Computed values

| compound | case | functional | remark | result |
|---|---|---|---|---|
| Si dangling bond back-bonded to three Si atoms near the HfO2/Si(001) interface | 0.6 Å into the Si from interface 1, the upper (001) face of Si against HfO2, total charge +1, reaction: among the atoms of Si-H + H on an anion, a step that breaks Si-H and O-H and forms Si-H and O-H | r²SCAN | one path at one site in one model; a more direct path may be much lower; the same calculation in HSE06 missed its lab check | transition-state energy relative to the isolated neutral dangling bond, gas-phase H2 and a hole at the Si valence-band maximum 0.32 eV |
| the reaction Al(CH3)BrCl* → Al(CH3)Br* + Cl* on Al-terminated Al3Ta(110) | - | rev-vdW-DF2 | this method puts whole depositions too far uphill | ΔrE for separately adsorbed species 0.46 eV |